Calculated properties

Formula	Space group	Case	Functional	Result
Al₂SSe₂(1 1 0) surface	Imm2, no. 44	film 10.8 angstroms in thickness	DFT-r2SCAN	ionisation energy 6.62 eV
Ag₁₄GaSn	Amm2, no. 38	point defect V_Ag (q = 0) (site 4 of 7), supercell size: 32 atoms, reference: pure elements	DFT-r2SCAN	formation energy 0.78 eV